Computed values

1. am-InGaZnO4, In atom (bonded to 6 O; 3.89 Å from the defect) at an O vacancy holding two H (charge 0; as two H on metals; the missing O was bonded to 1 In and 2 Ga; nearest metals Ga at 2.0 Å, Ga at 2.0 Å, In at 2.4 Å, Zn at 2.9 Å and Zn at 3.0 Å): LAK on r²SCAN geometries (remark: such values missed their lab check, which had only other elements; a learned potential made the glass) quadrupole coupling C_Q of ¹¹⁵In -139 MHz
2. amorphous In-Ga-Zn-O (In:Ga:Zn = 4:2:3), In atom (bonded to 6 O at 2.14 to 2.28 Å), sample 2, generated by quenching, no defect introduced: HSE06 on r²SCAN geometries (remark: such values missed their lab check, which had only other elements; a learned potential made the glass) quadrupole coupling C_Q of ¹¹⁵In 92 MHz
3. amorphous In-Zn-O with In:Zn = 1:2, In atom (bonded to 4 O; to 5 O without the defect; 2.69 Å from the defect) at an O vacancy (charge +2; the missing O was bonded to 3 In and 1 Zn; nearest metals In at 2.3 Å, Zn at 2.5 Å, In at 2.7 Å, In at 3.2 Å and In at 3.3 Å): HSE06 on r²SCAN geometries (remark: such values missed their lab check, which had only other elements; a learned potential made the glass) quadrupole coupling C_Q of ¹¹⁵In -280 MHz
4. am-In2O3, In atom (bonded to 4 O; to 5 O without the defect; 2.58 Å from the defect) at an O vacancy holding one H (charge +1; as H on metal; the missing O was bonded to 4 In; nearest metals In at 2.0 Å, In at 2.5 Å, In at 2.6 Å, In at 3.0 Å and In at 3.7 Å): HSE06 on r²SCAN geometries (remark: such values missed their lab check, which had only other elements; a learned potential made the glass) quadrupole coupling C_Q of ¹¹⁵In -326 MHz
5. amorphous In-Ga-O with In:Ga = 3:1, In atom (bonded to 6 O; 2.74 Å from the defect) at interstitial H (charge -1; as a hydroxyl; nearest metals Ga at 2.5 Å, Ga at 2.5 Å, In at 2.5 Å, In at 2.6 Å and In at 2.7 Å): DFT-r2SCAN (remark: such values missed their lab check, which had only other elements; a learned potential made the glass; metals trap two of the electrons, and in HSE06 such forms are almost never as stable as charge +1; the sign means little, as η is near 1) quadrupole coupling C_Q of ¹¹⁵In 246 MHz, field-gradient asymmetry η 0.90
6. amorphous In-Ga-Zn-O (In:Ga:Zn = 10:1:1), In atom (bonded to 5 O; 3.20 Å from the defect) at an O vacancy holding one H (charge +1; as H on metal; the missing O was bonded to 2 In and 1 Ga; nearest metals Ga at 2.0 Å, In at 2.4 Å, In at 2.7 Å, In at 3.1 Å and In at 3.3 Å): DFT-r2SCAN (remark: such values missed their lab check, which had only other elements; a learned potential made the glass) quadrupole coupling C_Q of ¹¹⁵In -284 MHz, field-gradient asymmetry η 0.86
7. amorphous In-Ga-Zn-O (In:Ga:Zn = 3:1:2), In atom (bonded to 5 O; 3.74 Å from the defect) at an O vacancy (charge +2; the missing O was bonded to 1 In, 1 Ga and 2 Zn; nearest metals Zn at 2.3 Å, In at 2.7 Å, Zn at 2.7 Å, Ga at 2.9 Å and Ga at 3.3 Å): DFT-r2SCAN (remark: such values missed their lab check, which had only other elements; a learned potential made the glass) quadrupole coupling C_Q of ¹¹⁵In 242 MHz, field-gradient asymmetry η 0.57
8. amorphous In-Ga-Zn oxide (In:Ga:Zn = 3:1:1), In atom (with a share of the trapped electrons; neighbours O at 2.10, 2.25, 2.28 and 2.29 Å; nearest metal In at 2.78 Å; 4.9 Å from the defect) at interstitial H (charge -1; as a hydroxyl; nearest metals Zn at 2.5 Å, Ga at 2.5 Å, Zn at 2.5 Å, In at 2.6 Å and In at 2.8 Å): HSE06 on r²SCAN geometries (remark: such values missed their lab check, which had only other elements; a learned potential made the glass; it may ionize in a larger cell; metals trap two of the electrons, and in HSE06 such forms are almost never as stable as charge +1; includes a lasting rearrangement of the glass) quadrupole coupling C_Q of ¹¹⁵In -232 MHz, field-gradient asymmetry η 0.59
9. amorphous In-Ga-Zn oxide (In:Ga:Zn = 1:2:1), In atom (bonded to 5 O; 3.47 Å from the defect) at interstitial H (charge -1; as a hydroxyl; nearest metals In at 2.6 Å, Ga at 2.6 Å, In at 2.6 Å, Ga at 2.9 Å and Ga at 3.3 Å): DFT-r2SCAN (remark: such values missed their lab check, which had only other elements; a learned potential made the glass; metals trap two of the electrons, and in HSE06 such forms are almost never as stable as charge +1; includes a lasting rearrangement of the glass; the sign means little, as η is near 1) quadrupole coupling C_Q of ¹¹⁵In -209 MHz, field-gradient asymmetry η 0.90